Simulation summary

formula; symmetry; system; theory; theoretical minimum direct energy gap [eV]
KHBr₂; R3̄m, No. 166; uniaxial [11̄00] strain of -1.2%; TPSSh; 5.599